Computed values

GGA-PBE run on MoS2, ultrathin sheet, uniaxially strained by -1% along a shortest lattice vector finished: lowest optical phonon at the zone centre (negative if imaginary) = 276.6 cm⁻¹
SevenNet-l3i5 (machine-learned potential) run on AgCs4F5 in C2/m finished: bulk modulus = 6 GPa